Calculations on the (11-20) surface of VMoN2 (P-6m2) (7.0 Å film) with GGA-PBEsol yield a WF of 4.4 eV.
Calculations on the (010) surface of CoNi2Te2 (Ibam) (5.2 Å film) with r2SCAN+rVV10 yield a WF of 4.5 eV.
Calculations on a (001) slab of LaSnZr₂ (Cmcm, #63) (6.6-Å-thick slab) with HSE06 hybrid DFT yield a WF of 3.4 eV.
With r2SCAN meta-GGA, we obtain for a (0001) slab of Cu₃In₂ (P3̄m1, #164) (16.1-Å-thick slab) a WF of 4.2 eV.